Simulation summary

1. hydroxylated (001) surface of anatase TiO2 with 4.7 terminal OH groups per nm², Ti atom (in C11H18OTi; bonded to O and 5 C, and to 2 O of the surface) of the adsorbed product of the step O-H* + O-Ti(C5Me5)(OMe)2* → (O)2Ti(C5Me5)(OMe)* + MeOH (earlier: Ti(C5Me5)(OMe)3 binds at O-H and loses OMe as MeOH), surface coverage 0.78 nm⁻²: PBEsol ΔSCF on r2SCAN+rVV10 geometries (remark: not checked against measurements; the real surface's full reconstruction is left out; the product may have lower forms; less sure for a transition metal in a compound) core-level Ti 2p3/2 binding-energy shift (relative to Ti bonded to 3 O and 5 C in gaseous Ti(C5Me5)(OMe)3) 0.72 eV
2. zinc-blende ZnS, As_{i}, in the lowest-lying minimum on its diffusion path: HSE06 hybrid DFT (remark: a rival form or path lies close; not checked against measurements) relaxation volume in charge state -1 with the Fermi level at the valence band maximum 31.2 Å^3, relaxation volume at charge -1, Fermi level at the bottom of the conduction band 21.1 Å^3
3. cristobalite-like germanium(IV) selenide in #122, Pb_{Ge}: DD-RSH-CAM d_min(Pb–Se), q = +2 2.75 Å, lead displacement from the lattice site in the +2 charge state 2.02 Å, d_min(Pb–Se), q = 0 2.60 Å, lead displacement from the lattice site in the 0 charge state 0.03 Å, d_min(Pb–Se), q = -2 2.81 Å, lead displacement from the lattice site in the -2 charge state 0.60 Å
4. the second intermediate in the aqueous cleavage of the Si-Si bond of SiH2(OH)-SiH3 (a cluster model of silicon) by F⁻ with NH4⁺, 3 further explicit waters, etchant at 1 mol/L, its parts already together, associative path; at this point: with the bond broken and a new group on the center: ωB97M-V/SMD//B3LYP-D4 IAO-derived charge of the silicon center 1.42 e, IAO partial charge of the leaving silicon atom -0.20 e, Wiberg bond index of the newly formed Si–F bond 0.59
5. a-SiO2 terminated by OH at an areal density of 4.1 nm⁻², band of the C-C stretch of CH2 bonded to C and Si (mixed with the C-C stretch of CH3 bonded to C; one mode per cell) at the reacting site after the step O-H* + Si(nPr)Cl3 → O-Si(nPr)Cl2* + HCl, in-plane cell area of 1.5 nm²: r2SCAN+rVV10 (remark: such values missed their lab check in r2SCAN+rVV10; one small patch, and a learned potential made the glass; the product may have lower forms) harmonic vibrational frequency 908 cm-1
6. In-Zn-O in the amorphous phase (In:Zn at. ratio 2:1), In atom (bonded to 6 O; 3.89 Å from the defect) at an O vacancy holding two H (charge 0; as two H on metals; the missing O was bonded to 4 In; nearest metals In at 2.1 Å, In at 2.3 Å, In at 2.4 Å, In at 2.8 Å and Zn at 3.7 Å): LAK on r2SCAN geometries (remark: such values missed their lab check, which had only other elements; a learned potential made the glass) ¹¹⁵In quadrupolar coupling constant C_Q 90 MHz
7. a regular Si-N bond near the interface of nitrided SiO2 on the polar faces of 4H-SiC, 0.3 Å into the amorphous SiO2 from interface 1, the Si face, (0001), of 4H-SiC against nitrided SiO2, total charge 0, reaction: among the atoms of Si-N + HCl, a step that breaks Si-C and Cl-H and forms Si-Cl, Si-C and N-H: HISS (remark: one path at one site in one model; the reactants have a lower arrangement; not checked against measurements) energy difference between final and initial states, E_f − E_i -1.46 eV
8. α-Al2O3 in R-3c, La on Al's site next to Y on Al's site, in its lowest form at each charge: HSE06 hybrid DFT (remark: not checked against measurements) change in defect formation energy at -1.5% volumetric strain under hydrostatic deformation, charge state 0 736 meV, change in defect formation energy at +1.5% volumetric strain under hydrostatic deformation, charge state 0 -720 meV, change in defect formation energy at -2% biaxial strain in the (001) plane for charge state 0 2139 meV, change in defect formation energy at +2% biaxial strain in the (001) plane for charge state 0 -2001 meV, E_form(ε = -1%) − E_form(ε = 0), uniaxial σ ∥ [100], q = 0, lowest-energy orientation 345 meV, E_form(ε = +1%) − E_form(ε = 0), uniaxial σ ∥ [100], q = 0, lowest-energy orientation -380 meV
9. rock-salt magnesium monoxide, Au_{Mg}, charge 0, spin 1/2, about D4h symmetry, nucleus: Mg with 6 O at 1.93 to 2.13 Å, 4.3 Å from the atom with the most spin, mean of 2 alike: r2SCAN on HSE06 geometries C_Q(²⁵Mg) -11.2 MHz, Voronoi spin population of the atom -0.001 electrons
10. gas-phase oxidative addition CuCp + SiH2Cl2 → Cu(SiH2Cl)CpCl: PBE0-D3(BJ)//ωB97X-D3(BJ) (remark: the same calculation in ωB97M-V missed its lab check on transition metals' reaction enthalpies; a species has a lower, rearranged form; the bond is only partly broken in the product) heat of reaction ΔH at 298 K -56.6 kJ/mol
11. (2×1)-reconstructed Si(100) surface with one Si–OH and one Si–H per dimer, all Si–OH on the same side of the row, In atom (bonded to 3 Cl, and to O of the surface) of intact adsorbed InCl3, surface coverage 0.85 nm⁻²: r2SCAN ΔSCF on r2SCAN+rVV10 geometries (remark: its lab check passed, but had no case like this; the surface is metastable, as it has a lower form; its calibration, in a metal, may not carry over; less sure, as electrons probably drifted into a level that the hole pulls down) In 3d5/2 binding energy (referenced to the vacuum level of the adsorbate-free surface, calibrated to one measured line) 450.45 eV
12. Al7BN8 in Cm, Re on Al's site, an ordered alloy, on the 4b site with 4 N neighbours at a mean 1.90 Å: HSE06 hybrid DFT 300 K emission peak width (FWHM) for capture of a CBM electron by the +2 charge state 0.68 eV
13. NH3 adsorbed on Ir(111) with a precoverage of 2.9 PF3 nm⁻², in-plane cell area 1.03 nm²: RPBE//rev-vdW-DF2 (remark: the same calculation in rev-vdW-DF2 missed its lab check on clean surfaces) E_ads (negative if bound) -0.75 eV, shift in adsorption energy vs. the clean surface (positive if weaker) -0.01 eV
14. amorphous In-Ga-Zn oxide (In:Ga:Zn = 2:1:2), O atom (bonded to 2 In and 1 Ga; 3.34 Å from the defect) at an O vacancy holding two H (charge 0; as two H on metals; the missing O was bonded to 3 In and 1 Zn; nearest metals In at 2.0 Å, Zn at 2.1 Å, In at 2.2 Å, In at 2.3 Å and Zn at 3.6 Å): r2SCAN meta-GGA (remark: such values missed their lab check; a learned potential made the glass) ¹⁷O quadrupolar coupling constant C_Q 5.20 MHz, asymmetry parameter of the nuclear quadrupole interaction 0.41
15. (0001) surface of LaF3, ligand transfer F* + AlCl(CH3)2 → CH3* + AlFCl(CH3), which hands CH3 to a top La atom (originally bonded to 9 F; already with 1 CH3 in place of as many F), surface area of 1.33 nm² per cell: ωB97M-V//r2SCAN+rVV10 (remark: not checked against measurements) energy of adsorption before the reaction step (negative if bound) -1.89 eV, energy of reaction from the isolated reactants to the adsorbed products, without desorption -0.26 eV
16. clean rutile SnO2(110) slab, ordered monolayer of the thiol C12H10S (R-SH → RS* + H*, R = biphenyl-4-yl, H* on a surface anion), molecular coverage 3.11 nm⁻², 2 per periodic cell: optB88-vdW on rev-vdW-DF2 geometries (remark: this kind of calculation missed its lab check; sensitive to the slab's thickness; such changes were mostly too negative) work function change upon coating (vacuum level shift, no band bending) -1.34 eV
17. amorphous Si3N4 with NH2 and NH surface densities of 4.3 and 4.3 nm⁻², etch step (*N)2(*NH)SiF + HF(g) + NH3(g) → (*N)2SiF2 + *NH2 + NH3(g) (HF breaking the Si-N back bond (to *NH), with NH3 as the proton's relay), Si site, starting coordination 1 F (1.61 Å) + 3 N (1.70, 1.78, 1.82 Å), rupture of the 1.70 Å bond, lateral cell area 1.16 nm²: HSE06-D3(BJ)//r2SCAN+rVV10 (remark: not checked against measurements; its edge-sharing tetrahedra may be unusually reactive; one patch of a glass that a learned potential made; one site of one small amorphous model; other bonds change too; the surface is metastable, as it has a lower form) overall reaction energy (isolated reactants to isolated products) 1.31 eV, ΔE_rxn from isolated reactants to adsorbed products (before desorption) 1.16 eV, E_des of the gaseous product 0.15 eV
18. NaTaO3 perovskite, epitaxial (111) film, +2% in-plane biaxial strain, P21/c symmetry: DD-PBE0 on r2SCAN+rVV10 geometries (remark: not checked against measurements) computed bandgap 4.32 eV
19. IrO2 (iridium(IV) oxide) in #136, S interstitial migration, S on the O site with that atom kicked out in the ground state, along the fastest diffusion direction, [001]: r2SCAN+rVV10 + harmonic transition-state theory on rescaled r2SCAN geometries and vibrations (remark: not checked against measurements; most of the impurity would be trapped at vacancies, so a measured diffusivity would be lower) log10 of the diffusion coefficient in m²/s at 100 °C -24.5, log10 of the diffusion coefficient in m²/s at 400 °C -16.4, log10 of the diffusion coefficient in m²/s at 800 °C -12.6, activation energy for diffusion from the Arrhenius slope at 400 °C 1.36 eV, log10 D_0 (D_0 in m²/s, T = 400 °C) -6.2
20. GaN(10-10) with 1 ML NH2 atop surface Ga and 1 ML H atop surface N (one per site), band of the N-H stretch of weakly hydrogen-bonded NH bonded to three Ga (one mode per cell) at the reacting site after the step N-H* + SiMe3(NMe2) → N-SiMe3* + HNMe2, in-plane cell area of 1.0 nm²: r2SCAN+rVV10 (remark: the product may have lower forms; rough for a hydrogen-bonded group) anharmonic frequency (Morse estimate) 3234 cm-1
21. reaction Ta(CH3)3Cl* → Ta(CH3)2Cl* + CH3* on Al-terminated Al3Ta(110) precovered with 2.9 C2H5 per nm², in-plane cell area 1.4 nm²: r2SCAN+rVV10//rev-vdW-DF2 (remark: the same calculation in rev-vdW-DF2 missed its lab check on clean surfaces' barriers; the saddle has no imaginary mode on a rigid slab; the clean surface was searched harder than the layer) transition-state energy relative to that on the clean surface, both referenced to the gas phase 0.52 eV
22. C (carbon) in #227, Mg_{C}-O_{C} complex, -1 charge state, S = 1/2, symmetry close to Cs: HSE06 hybrid DFT sum of C atomic spin populations 0.90 electrons, sum of Mg atomic spin populations 0.01 electrons, sum of O atomic spin populations 0.09 electrons
23. W (wolfram) in #229, Sb diffusion by exchange with a vacancy, on the W sublattice, in a pair with one W vacancy: r2SCAN meta-GGA (remark: this method missed its lab check on differences between solutes) Q with thermal equilibrium vacancies 5.09 eV, activation energy of diffusion at a fixed vacancy concentration 1.48 eV
24. non-crystalline In–Ga–Zn oxide with [In]:[Ga]:[Zn] = 4:1:1, O atom (bonded to 2 In, 1 Ga and 1 Zn; 3.78 Å from the defect) at an O vacancy (charge 0; the missing O was bonded to 3 In; nearest metals In at 1.5 Å, In at 2.3 Å, In at 2.8 Å, In at 3.8 Å and In at 3.9 Å): r2SCAN meta-GGA (remark: not checked against measurements; a learned potential made the glass; includes a lasting rearrangement of the glass; with the core hole its sign may differ) O 1s XPS binding energy shift (initial-state approximation) referenced to the mean of all O sites in the defect-free film -0.08 eV, O 1s binding energy shift in the initial-state approximation, relative to the same atom without the defect 0.01 eV